{"compound": "first transition state in the aqueous cleavage of the Ge-O bond of Ge(OH)3-OSiH3 (a cluster model of SiGe's oxide) by acetic acid", "system": "3 further explicit waters, etchant at 1 mol/L, associative path; at this point: Ge-O forms and H transfer", "method": "B3LYP-D4/C-PCM", "Ge-O distance (bond to the leaving group) [Å]": 1.778, "magnitude of the imaginary frequency [cm-1]": 471, "Ge-O distance (forming bond) [Å]": 2.697, "angle between the forming bond and the bond to the leaving group [degrees]": 175}
{"compound": "third intermediate in the aqueous cleavage of the Ge-O bond of Ge(OH)F2-OGe(OH)3 (a cluster model of GeO2) by HF2⁻", "system": "3 further explicit waters, etchant at 1 mol/L, associative path; at this point: adduct", "method": "B3LYP-D4/C-PCM", "Ge-O distance (bond to the leaving group) [Å]": 2.007}
{"compound": "fifth transition state in the aqueous cleavage of the Ge-O bond of Ge(OH)F2-OGe(OH)3 (a cluster model of GeO2) by H2O2 (keeping its O-O bond)", "system": "3 further explicit waters, etchant at 1 mol/L, associative path; at this point: Ge-O breaks", "method": "B3LYP-D4/C-PCM", "Ge-O distance (bond to the leaving group) [Å]": 2.719, "magnitude of the imaginary frequency [cm-1]": 39}
{"compound": "the first transition state in the aqueous cleavage of the Ge-O bond of Ge(OH)2F-OSiH3 (a cluster model of SiGe's oxide) by H3PO4", "system": "3 further explicit waters, etchant at 1 mol/L, associative path; at this point: Ge-O forms", "method": "B3LYP-D4/C-PCM", "Ge-O distance (bond to the leaving group) [Å]": 1.764, "magnitude of the imaginary frequency [cm-1]": 52, "Ge-O distance (forming bond) [Å]": 2.634, "angle between the forming bond and the bond to the leaving group [degrees]": 80}
{"compound": "first intermediate in the aqueous cleavage of the Ge-O bond of Ge(OH)3-OGeH3 (a cluster model of GeO2) by H2O2 (keeping its O-O bond)", "system": "3 further explicit waters, etchant at 1 mol/L, associative path; at this point: adduct", "method": "B3LYP-D4/C-PCM", "Ge-O distance (bond to the leaving group) [Å]": 1.775}
{"compound": "second transition state in the aqueous cleavage of the Ge-O bond of GeCl2(OH)-OGeH3 (a cluster model of GeO2) by H2O2 (keeping its O-O bond)", "system": "3 further explicit waters, etchant at 1 mol/L, associative path; at this point: H transfer", "method": "B3LYP-D4/C-PCM", "Ge-O distance (bond to the leaving group) [Å]": 1.881, "magnitude of the imaginary frequency [cm-1]": 561}
{"compound": "first intermediate in the aqueous cleavage of the Ge-O bond of GeF3-OSiH3 (a cluster model of SiGe's oxide) by H3PO4", "system": "3 further explicit waters, etchant at 1 mol/L, associative path; at this point: adduct", "method": "B3LYP-D4/C-PCM", "Ge-O distance (bond to the leaving group) [Å]": 1.762}
{"compound": "gaseous Ge(O)Me", "system": "name: methyloxogermanium", "method": "ωB97X-D3(BJ)", "Ge-O distance [Å]": 1.647, "Ge-C distance [Å]": 2.000, "C-Ge-O angle [degrees]": 115}
{"compound": "the third transition state in the aqueous cleavage of the Ge-O bond of Ge(OH)2F-OSiH3 (a cluster model of SiGe's oxide) by water", "system": "3 further explicit waters, in pure water, associative path; at this point: H transfer", "method": "B3LYP-D4/C-PCM", "Ge-O distance (bond to the leaving group) [Å]": 1.945, "magnitude of the imaginary frequency [cm-1]": 514}
{"compound": "the fourth transition state in the aqueous cleavage of the Ge-O bond of GeF3-OSiH3 (a cluster model of SiGe's oxide) by H3PO4", "system": "3 further explicit waters, etchant at 1 mol/L, associative path; at this point: H transfer", "method": "B3LYP-D4/C-PCM", "Ge-O distance (bond to the leaving group) [Å]": 1.995, "magnitude of the imaginary frequency [cm-1]": 423}
{"compound": "the first transition state in the aqueous cleavage of the Ge-O bond of GeH(GeH3)2-OH (a cluster model of germanium) by HF2⁻", "system": "3 further explicit waters, etchant at 1 mol/L, associative path; at this point: Ge-F forms and 2 H transfers", "method": "B3LYP-D4/C-PCM", "Ge-O distance (bond to the leaving group) [Å]": 1.895, "magnitude of the imaginary frequency [cm-1]": 397, "Ge-F distance (forming bond) [Å]": 2.629, "angle between the forming bond and the bond to the leaving group [degrees]": 169}
{"compound": "first intermediate in the aqueous cleavage of the Ge-O bond of Ge(OH)3-OH by H3PO4", "system": "3 further explicit waters, etchant at 1 mol/L, associative path; at this point: adduct", "method": "B3LYP-D4/C-PCM", "Ge-O distance (bond to the leaving group) [Å]": 1.828}